At the r²SCAN on HSE06 geometries level, the Mo interstitial in m-hafnium(IV) oxide (charge -1, spin 1/2, about C1 symmetry, nucleus: O with 3 Hf at 2.12 to 2.14 Å and 1 Mo at 2.14 Å, 2.14 Å from the atom with the most spin) (remark: in a test radical the isotropic part was over 25% off the all-electron value) shows an isotropic hyperfine parameter a for ¹⁷O of -8.06 MHz and an anisotropic ¹⁷O hyperfine coupling constant b (A∥ = a + 2b) of -6.19 MHz.
At the DD-PBE0 on HSE06 geometries level, N on the O site in alpha-quartz silicon(IV) oxide [No. 154] (charge 0, spin 1/2, about C1 symmetry, nucleus: O with 2 Si at 1.61 Å, 2.79 Å from the atom with the most spin) shows an isotropic hyperfine parameter a for ¹⁷O of 1.11 MHz, an anisotropic ¹⁷O hyperfine coupling constant b (A∥ = a + 2b) of -0.53 MHz, a nuclear quadrupole coupling constant of ¹⁷O of -5.44 MHz and a spin density integrated over the atom's Voronoi cell of 0.001 electrons.